DFT results

Compound; Symmetry; Method; Bulk DOS at the Fermi level [states/(eV atom)]
cubic tantalum(IV) carbide (TaC); Fm-3m, #225; PBEsol on rescaled r²SCAN geometries; 0.309